Formula, Space group, Functional, Remark, Energy of mixing from Sr3CaO4 and Ba3CaO4 in the Pm-3m structure [meV/atom]
BaSr2CaO4, P4/mmm, LDA, doubtful: the cell and its end members may not have kept one structure, 41.55